Ga interstitial at the a-SiO2/a-InGaZnO4 interface, structural model 2, 0.5 Å into the amorphous InGaZnO4 from interface 2, bonded to 5 O at charge +3, bonded to 1 In + 3 O at charge +1 by TASK (remark: one site in one model; includes a wider rearrangement of the stack; the defect moves or rebonds away from this site; not converged with the cell's size; its depth differs with its charge; the same calculation in HSE06 missed its lab check) -> Hubbard U of the defect level, U_eff, with q = +2 as the middle charge state -1.58 eV
LaF3(0001) surface, ligand transfer F* + HCOOH → HCOO* + HF, which hands HCOO to a top La atom (originally bonded to 9 F), periodic surface cell, 1.33 nm² in area by ωB97M-V//r2SCAN+rVV10 (remark: r2SCAN+rVV10 missed its lab check on barriers; a lower path may exist; the saddle may be that of another motion) -> activation barrier relative to the adsorbed state 0.50 eV, ΔETS (relative to the separated reactants) -0.48 eV, reverse reaction barrier with the products still adsorbed 0.46 eV, effective barrier including desorption, defined as the largest rise from any state to a later state 0.92 eV
amorphous In-Ga-Zn-O (In:Ga:Zn = 2:3:1), H atom (neighbours Ga at 1.56 Å (which has 3 O), In at 2.34 Å (4 O); nearest O at 2.69 and 2.75 Å; H at 2.15 Å) at an O vacancy holding two H (charge 0; as two H on metals; the missing O was bonded to 1 In and 2 Ga; nearest metals Ga at 2.0 Å, In at 2.1 Å, Ga at 2.5 Å, In at 3.0 Å and Ga at 3.4 Å) by r²SCAN (remark: such values missed their lab check, which had only other elements; a learned potential made the glass) -> NQCC C_Q for ²H 0.078 MHz, quadrupole asymmetry parameter η 0.12
gas-phase abstraction Pt(CH3COCHCOCH3)2 + NH2 → Pt(CH3C(O)CHC(CH2)O)(CH3COCHCOCH3) + NH3, acac: acetylacetonate by ωB97X-D3(BJ) -> d(C-H) for the reacting bond of reactant 1 1.10 Å, MBO of the reacting C–H bond in reactant 1 0.96, Hirshfeld partial charge on the Pt atom of the first reactant 0.34 e, Hirshfeld charge of the reaction-site C atom in the first reactant -0.11 e
amorphous Ga-Zn oxide (Ga:Zn = 2:1), O atom (of a hydroxyl; neighbours Ga at 1.88 Å (which has 4 O), Ga at 1.88 Å (4 O); H at 1.015 Å; 1.01 Å from the defect) at interstitial H (charge +1; as a hydroxyl; nearest metals Ga at 2.4 Å, Ga at 2.6 Å, Zn at 2.6 Å, Ga at 2.6 Å and Zn at 3.2 Å), 1 eV broadening, energy scale calibrated to ZnO's measured peak by r2SCAN with a full core hole (remark: not checked against measurements; a learned potential made the glass) -> X-ray absorption cross section at the single peak of the oxygen K edge 1.67 Mb
α-Al2O3 [R-3c], Ag on Al's site, charge 0, spin 1, about C3 symmetry, nucleus: Ag with 6 O at 2.04 to 2.13 Å, part of the defect and with the most spin by DD-PBE0 on HSE06 geometries (remark: transition-metal guests' couplings missed their lab check; the orbital term is left out, and may be large) -> axial component b of the ¹⁰⁷Ag hyperfine tensor (A∥ = A_iso + 2b) 1.67 MHz
elementary step MoCl5* → MoCl4* + Cl* on Al-covered Mo(321) with 5.4 preadsorbed Al atoms per nm², slab area 1.11 × 10⁻¹⁴ cm² per cell by rev-vdW-DF2 (remark: this method missed its lab check on clean surfaces' barriers; it may split as it lands) -> barrier height from the adsorbed reactant to the transition state 0.11 eV
a-InGaO (In:Ga = 1:5), O atom (of a hydroxyl; neighbours Ga at 2.07 Å (which has 5 O), In at 2.24 Å (6 O), In at 2.26 Å (6 O); H at 0.978 Å; 0.98 Å from the defect) at interstitial H (charge +1; as a hydroxyl; nearest metals In at 2.4 Å, Ga at 2.5 Å, In at 2.6 Å, Ga at 3.0 Å and Ga at 3.4 Å), 1 eV broadening, energies calibrated against the measured ZnO peak by r2SCAN with half a core hole (remark: such values missed their lab check; a learned potential made the glass) -> onset energy of the oxygen K-edge NEXAFS spectrum at the 0.25 Mb level 533.87 eV, normalized first moment of the O K-edge XAS spectrum over 528–548 eV 540.27 eV, 1st peak energy in O K-XANES (of 4 peaks) 535.9 eV, O K-edge photoabsorption peak location (no. 2 of 4) 537.5 eV, energy of the 3rd of 4 absorption maxima at the oxygen K edge 539.6 eV, X-ray absorption peak energy Ep (O K edge, 4th of 4 peaks) 542.0 eV
rutile GeO2 [P42/mnm, No. 136], N atom occupying an O lattice site next to a N atom occupying an O lattice site, q = 0, S = 1, near-C2h point group by r2SCAN on HSE06 geometries -> sum of Ge atomic spin populations -0.05 electrons, sum of N atomic spin populations 1.75 electrons, sum of O atomic spin populations 0.30 electrons
H12Si108 model of a-Si:H with 10% H, one Kr atom, most stable location in one simulation box, center-to-nearest-atom distance in undisturbed glass: 2.83 Å, shortest contact: Kr···Si 3.01 Å by r2SCAN on r2SCAN+rVV10 geometries (remark: not checked against measurements; a learned potential made the glass) -> gas insertion energy E_ins (w.r.t. the free gas, negative for binding) 1.19 eV
Re [P63/mmc], Zr migration by the vacancy mechanism, on Re's site, paired with a vacancy of Re by r²SCAN (remark: not checked against measurements) -> barrier to migration parallel to the (001) plane 1.82 eV, upper-bound activation energy for migration in three dimensions 1.87 eV, E_saddle,max (solute hops) − E_min (solute–vacancy pair) 1.82 eV, Eb(solute–vacancy), with Eb > 0 for attraction 0.78 eV
zincblende InSb, Ca atom occupying an In lattice site, chemical potentials referenced to the elemental phases by HSE06 (remark: an unsure finite-size correction; not checked against measurements) -> formation energy (EF = Eg/2) 0.18 eV, most stable charge state with the Fermi level at midgap 0.00 e, charge-state 0 formation energy (EF at the VB maximum) 0.18 eV, charge-state -1 formation energy (EF at the VB maximum) 0.43 eV
Sn substituting for Ta in amorphous Ta50N32O18, mean across local environments, one per site by PBEsol on r2SCAN geometries (remark: not checked against measurements; a learned potential made the glass; some hops differ from the host atom's; sites were chosen for an easy hop of the host's atom) -> binding energy of the solute–V_Ta pair at neighbouring sites (positive = bound) 0.18 eV
stibnite Sb2S3 [Pnma, No. 62], Nb atom occupying a Sb lattice site, at the 4c position, 5 × S at ⟨d⟩ = 2.70 Å by r2SCAN+rVV10 (remark: the spin is unsure) -> local magnetic moment on the Nb atom in charge state 0, within its PAW sphere 1.25 μB, local magnetic moment on the Nb atom in charge state -2, within its PAW sphere 1.25 μB, local magnetic moment on the Nb atom in charge state -4, within its PAW sphere 1.24 μB
hydroxylated monoclinic HfO2(-111), with 2.3 terminal OH and 2.3 bridging OH per nm², C atom (bonded to 3 H and N; one of 8 alike) of intact adsorbed Sn(NMe2)4, coverage 0.76 per nm² by PBEsol ΔSCF on r2SCAN+rVV10 geometries (remark: not checked against measurements; at best metastable, as a reacted form is lower) -> ΔBE(C 1s) relative to C bound to 3 H and N in TDMASn vapor -0.57 eV
surface reaction HfBr4(ads) + H(ads) → HfBr3(ads) + HBr(ads) on Si-terminated HfSi(210) (lattice parameters b < c < a) by optB88-vdW//rev-vdW-DF2 (remark: this method puts whole depositions too far uphill) -> reaction energy relative to isolated adsorbed species, without coadsorbate interactions 1.46 eV